{"formula": "a-Si3N4 slab terminated by NH2 (4.3 nm⁻²) and NH (4.3 nm⁻²)", "case": "reaction N-H* + Ru(tmm)(CO)3 → N-Ru(CO)3(tmm·H)* (Ru(tmm)(CO)3 = tricarbonyl(trimethylenemethane)ruthenium) at a full inhibitor layer of acetic acid (bound by AcOH + NH2* → C2H3O2* + NH3; 4.3 per nm²), lateral cell area: 1.16 nm²", "xc": "r²SCAN+rVV10", "remark": "not checked against measurements; its edge-sharing tetrahedra may be unusually reactive; one patch of a glass that a learned potential made; other bonds change too; the slab has a lower form", "apparent activation energy relative to the separated reactants [eV]": 1.96, "activation energy from the adsorbed state [eV]": 2.61, "change in transition-state energy due to the inhibitor (inhibited − uninhibited, most favorable site on each) [eV]": 1.58, "E(adsorbed products) − E(separated reactants) [eV]": 0.88}
{"formula": "amorphous In-Ga-O with In:Ga = 3:1", "case": "nearest metal to an H on metal at an O vacancy holding one H (charge +1)", "xc": "r²SCAN ΔSCF", "remark": "not checked against measurements; a learned potential made the glass; without the cell's charged background, about 0.2 eV higher per unit of positive charge; some sites include a lasting rearrangement of the glass", "In 3d BE shift vs. the defect-free film's In mean (average of 5 In sites) [eV]": 0.25, "lowest In 3d binding energy shift among 5 In sites with respect to the In average in the defect-free film [eV]": 0.12, "highest indium 3d binding-energy shift among the 5 sites occupied by indium, with that element's mean in the defect-free film taken as zero [eV]": 0.40}